Computed values

Q: What does DFT (r2SCAN) give for the iron cobalt silicide Fe3Co4Si in #141?
A: The net magnetization is 1.9 μB per atom.

Q: What does DFT (PBEsol) give for Nb6MoRu intermetallic in #47?
A: The DOS near EF (about ±0.2 eV) is 0.663 states/eV per atom.

Q: What does DFT (PBEsol) give for the strontium barium telluride SrBa2Te3 in #164?
A: The formation energy is -1.8 eV atom⁻¹.

Q: What does DFT (r2SCAN) give for the zirconium molybdenum silicide Zr2MoSi2 in #12?
A: The θD^el is 480.1 K.

Task: estimate the r²SCAN+D3(BJ) result for Sc2Si4O11 in P-1 (-0.8% uniaxial strain along [100]).
Answer: strain energy Es 0.446 meV per atom and applied uniaxial stress (σ > 0 for tension) -1.072 GPa

Q: What does OFR2 give for Fe2Co5Ni2Si in P4/mmm?
A: The DOS near EF (about ±0.2 eV) is 1.813 states/eV per atom.

Task: estimate the rVV10 result for C2N2S2Se in #62 ((001) biaxial strain, ε = +2.4%).
Answer: calculated VBM–CBM gap 1.8 eV

Task: estimate the PET-OMat-S (machine-learned potential) result for Na3PTe4 in #31 (remark: without LO-TO splitting).
Answer: highest optical phonon frequency at Γ 329 1/cm